Computed values

Task: estimate the ωB97M-V/C-PCM//B3LYP-D4 result for the aqueous cleavage of the Sn-O bond of SnF3-OSn(OH)3 (a cluster model of SnO2) by water (3 further explicit waters, in pure water, hydrolysis) (remark: this method missed its lab check; the change with temperature is unreliable; the metal has fewer neighbors than in many solids, so may react far more easily than its film; the metal may hold too few waters; ωB97M-V's barriers on metals are below measured ones; forms with a further bridge, which can be much lower, were left out).
Answer: log₁₀(k_TST/s⁻¹) per bond (pure H₂O, 80 °C) 2.4 and log₁₀(k_TST/s⁻¹) per bond (pure H₂O, 160 °C) 4.3

Task: estimate the LC-ωPBE-D3(BJ)/SMD//B3LYP-D4 result for H₂F₃⁻-mediated Si–N bond breaking in the Si(NH₂)₂(OH)-NH₂ cluster model of silicon nitride in water (3 extra explicit H2O, [etchant] = 1 M, associative pathway) (remark: this method missed its lab check; the change with temperature is unreliable; ωB97M-V's Si-N barriers are far below those from measured etch rates).
Answer: base-10 logarithm of the per-bond Eyring rate in s⁻¹ at 80 °C and an etchant concentration of 1 mol L⁻¹ 7.8